Mg2SeTe [R-3m]
functional: PET-OMAD-S (machine-learned potential)
shear modulus (Hill average): 34.99 GPa
Young's modulus (Hill average): 86.37 GPa
energy relative to the R3m structure: -24.77 meV/atom
Poisson's ratio (Hill average): 0.234
longitudinal speed of sound in a polycrystal: 4.670 km/s
transverse speed of sound in a polycrystal: 2.751 km/s

MgGa4 [I4/m]
functional: MACE-MPA-0 (machine-learned potential)
shear modulus (Hill average): 8.20 GPa
Young's modulus (Hill average): 23.20 GPa
elastic constant C11: 51.13 GPa
elastic constant C12: 39.19 GPa
elastic constant C13: 43.54 GPa
elastic constant C33: 54.67 GPa